Calculated properties

## wurtzite indium(III) antimonide (11-20) surface (P6_3mc, No. 186), t_film = 4.7 Å
DFT (LDA) results
ionization energy: 5.06 eV
measured: InSb (F-43m): ionisation energy 4.8 eV (photoemission threshold)

## YScInN3, (010) film, about 7 Å thick (on the ordered crystal's own axes), with Bi for the outermost Y
DFT-PBE results
ionization energy: 3.69 eV

## Rh2O3(II)-type indium sesquioxide (010) surface, t_film = 11.1 Å
DFT-PBEsol results
ionization energy: 6.46 eV
measured: In2O3 (Ia-3): ionisation energy 8.15 eV

## Si2N2O (Cmc21), (110) surface, 9.4 Å film
DFT-PBE results
ionization energy: 6.82 eV

## CdZnSe2 (P3m1), (11-20) surface, 4.1 Å film
DFT-PBE results
ionization energy: 5.94 eV

## Cd3SeTe2 (100) surface (I-4m2, No. 119), t_film = 4.5 Å
HSE06@PBE results
ionization energy: 5.81 eV

## zirconium oxide (ZrO2) (Pnma, No. 62), (010) face, t_film = 4.0 Å
DFT-PBEsol results
ionization energy: 7.39 eV

## rhombohedral caesium germanium chloride (11-20) surface (R3m, No. 160), t_film = 11.6 Å
DFT-r2SCAN results
ionization energy: 5.91 eV

## Na2LaLuS4 (010) surface (C2/m, No. 12), t_film = 6.1 Å
DFT-PBE results
ionization energy: 4.49 eV

## α-HAlO2 (010) surface, t_film = 5.7 Å
PBE0@PBE results
ionization energy: 8.97 eV

## titania (TiO2) (Pnma, No. 62), (010) face, t_film = 5.7 Å
DFT-PBEsol results
ionization energy: 7.84 eV
measured: TiO2 (phase not stated): ionisation energy 7.3 eV

## MoSTe, isolated sheet
PW91 results
remark: doubtful
ionization energy: 5.85 eV

## Hf3ZrS4Se4 (P3m1, No. 156), isolated sheet, number of layers: 1
r2SCAN+rVV10 results
remark: doubtful
ionization energy: 6.04 eV

## rock salt NaCl (001) surface (Fm-3m, No. 225), t_film = 14.0 Å
vdW-DF-cx results
ionization energy: 6.44 eV
measured: NaCl (Fm-3m): ionisation energy 9 eV

## ZnCd2Se2Te (11-20) surface (P3m1, No. 156), t_film = 8.8 Å
DFT-PBE results
ionization energy: 5.56 eV

## Ge2Sb4SeTe7 (Cm, No. 8), isolated sheet, number of layers: 1
DFT (LDA) results
remark: doubtful
ionization energy: 5.16 eV

## Bi3SbTe6 (Pm, No. 6), isolated sheet, 2-layer slab
r2SCAN+D3(BJ) results
remark: doubtful
ionization energy: 5.20 eV

## ScAlN2 (P4/mmm), (110) surface, 6.5 Å film
DFT-PBE results
ionization energy: 3.62 eV

## MoS2, neutral Mo vacancy in a sheet, under +1.2% of biaxial strain in its plane, 36-atom cell
DFT-HSE06 results
remark: doubtful
ionization energy: 6.15 eV

## orthorhombic magnesium silicon nitride (010) surface (Pna2_1, No. 33), t_film = 16.2 Å
SCAN results
ionization energy: 5.73 eV

## magnesium sulphide (MgS), (001)-oriented film, approx. thickness 10 Å, Zn instead of the outermost Mg
DFT-r2SCAN results
ionization energy: 5.90 eV

## PtPdTe2Se2 (Pm, No. 6), isolated sheet, number of layers: 1
optB88-vdW results
remark: doubtful
ionization energy: 5.57 eV

## marcasite-type osmium diphosphide (010) surface, t_film = 17.7 Å
AM05 results
ionization energy: 5.33 eV

## Pt3SSe5 (Cm, No. 8), isolated sheet, 2-layer slab
optB86b-vdW results
remark: doubtful
ionization energy: 5.23 eV